Simulation summary

Compound & Space group & System & Functional & Remark & Result \\
\hline
C10H14N8O4S2 & P21/c, No. 14 & vacancy on the H sublattice, on the 4e position, fractional coordinates 0.43, 0.11, 0.42 & r2SCAN+rVV10 with HSE06 band edges & - & transition level above valence band (+1/0) 0.59 eV; transition level below conduction band (+1/0) 4.40 eV; transition level above valence band (0/-1) 2.73 eV; transition level below conduction band (0/-1) 2.26 eV \\
ordered In0.875Ga0.125P & F-43m, No. 216 & antisite P on the In sublattice, crystallographic site 4a located at 0, 0, 0 & r2SCAN+rVV10 with HSE06 band edges & further charges may be stable & unpaired electrons (charge +2) 0.00; unpaired electrons (charge +1) 1; unpaired electrons (charge 0) 0.00 \\
TiFeRuSi & F-43m, No. 216 & In-for-Si substitution, at the chemical potential limit most favorable to the defect & r2SCAN with HSE06 band edges & - & formation energy with Fermi level in mid gap 1.09 eV \\
C54 TiGe2 & Fddd & dilute Zn solute & r²SCAN & it replaces Ge & heat of solution at saturation 0.37 eV; change of volume 0.9 Å³ per solute atom \\